DFT results

r2SCAN on HSE06 geometries gives the (La_Hf–Nb_Hf) defect complex in monoclinic HfO2 (P21/c) (charge +1, spin 1/2, about C1 symmetry, nucleus: Nb with 7 O at 1.87 to 2.27 Å, part of the defect, 4.62 Å from the atom with the most spin) (remark: not checked against measurements; the sign means little, as η is near 1) a quadrupole coupling eQVzz/h of ⁹³Nb of 72.5 MHz.